Calculated properties

With r2SCAN meta-GGA, we obtain for a Ga vacancy near the interface of SiO2 on GaN(1-100) (4.3 Å into the GaN from interface 2, at a site bonded to 4 N) (remark: one site in one model; shallow levels aren't counted; the defect moves or rebonds away from this site) an equilibrium trap charge state with the Fermi level at E_v of GaN of 3 e and a most stable defect charge when the Fermi energy is at the bottom of the GaN conduction band of -3 e. Calculations on an N vacancy with added OH near the interface of Si3N4 on the polar faces of GaN (1.4 Å deep in GaN, interface 1, Ga-face (0001) GaN/Si3N4) with HSE06 hybrid DFT (remark: one site in one model; shallow levels aren't counted; the passivant doesn't stay bonded at the defect; includes a wider rearrangement of the stack) yield an equilibrium trap charge state with the Fermi level at E_v of GaN of 2 e and a most stable defect charge when the Fermi energy is at the bottom of the GaN conduction band of 0.00 e.